First-principles data

At the r2SCAN+rVV10 level, the (0001) facet of ScZr$_3$In$_3$ [P6$_3$/m] (slab thickness = 4.9 Å) shows a theoretical band gap of 0.0 eV.

At the PET-OMat-S+D3(BJ) (machine-learned potential) level, a selenium atom occupying a chlorine lattice site (2-fold site) in NbCl$_3$I [C2/m] (1/18 substitution) shows a substitution energy of 1.5 eV.

At the DFT (r2SCAN) level, Ag$_2$Cu$_4$AsPS$_8$ [Pm] shows a hole mass (harmonic mean over directions) of 0.752 m_e, a median energy of the optical transitions of 4.154 eV and an energy of mixing from AgCu2PS4 and AgCu2AsS4 in the Pmn21 structure of 1.693 meV/atom.

At the DFT (PBEsol) level, Sc5TiIn6 [Immm] shows a theoretical band gap of 0.0 eV.

According to hybrid DFT (HSE06), In6Al4P7NAs2 [Pm] has a theoretical band gap of 0.5 eV.

According to hybrid DFT (HSE06), Ag$_3$In$_2$GaSe$_6$ [C2] has a lattice constant a of 8.648 Å, a lattice constant b of 11.62 Å and a lattice constant c of 13.69 Å.

According to GW (G0W0@PBE), K$_2$MgGeS$_4$ [C2] has a theoretical smallest direct gap of 4.585 eV.

According to DFT (r2SCAN), the (100) surface of ScPd7Ge2 [I4/mmm] (6.0 Å film) has a theoretical band gap of 0.0 eV.